Simulation summary

With GGA-PBEsol, we obtain for ordered Mg1.5Hg0.5Pt3Ga [I4/mmm] a theoretical density of 14.35 g cm⁻³ and a density of states at the Fermi level of 0.22 per eV per atom.

Calculations on Au2N2Ti3 [P-3m1] with r²SCAN yield a formation energy from the elements of -1.24 eV/atom.

With HSE, we obtain for CoMgS2 [I-42d] a calculated electronic band gap of 3.25 eV.

Calculations on RbSrB3O6 [C2221] with r²SCAN yield a theoretical density of 2.77 g cm⁻³, an energy relative to competing phases of 81 meV atom⁻¹ and an E_coh per atom of 6.14 eV/atom.

Calculations on BCLi [P63/mmc] with evGW0 yield a calculated electronic band gap of 1.76 eV.

Calculations on InTe3W3 [P63/m] with r²SCAN+rVV10 yield a volume of 25.6 Å³ per atom.

Calculations on K2Ti3O6 [P21/m] with r²SCAN yield an area-weighted mean surface energy from the Wulff construction of 0.32 J m-2, a percentage area of the main crystallographic form in the equilibrium habit of 64 %, a degree of flatness of the equilibrium particle shape of 3.31, an elongation of the equilibrium morphology of 1.56, an equilibrium crystal shape (ECS) sphericity Ψ of 0.64 and a formation energy E_f of 5 nm NPs of -2.793 eV/atom.

Calculations on hydrogen in an interstitial position in BiCaPd6 [P-6m2] with r²SCAN yield a single-atom hydrogen binding energy in the host of 0.79 eV, a ΔV_rel(H_i) of 3.1 Å^3 and a net cell magnetic moment change ΔM for one added H atom of 0.00 μ_B.